TASK on r2SCAN geometries predicts that Ti-doped Zn2SnO4 (P4122), 6.25% Ti_Zn, 1.5×10²¹ cm⁻³ (periodic neutral impurity centers of point group 2, first coordination shell of 6 O, pristine r2SCAN lattice vectors, non-SOC calculation) (remark: not checked against measurements) has a percentage contribution of titanium to the conduction band minimum (CBM) of 1.9 % and an energy of the minority-spin conduction band edge relative to the majority-spin edge of 0.041 eV.